Calculated properties

[DFT (PBEsol)] zinc-blende HfC [F-43m], +3% uniaxial strain along [001]: computed bandgap energy = 0.18 eV